Simulation summary

crystal & space group & method & E$_f$ [eV per atom] \\
\hline
In5AlN6 & P31m & r2SCAN+D3(BJ)-ATM & -0.37 \\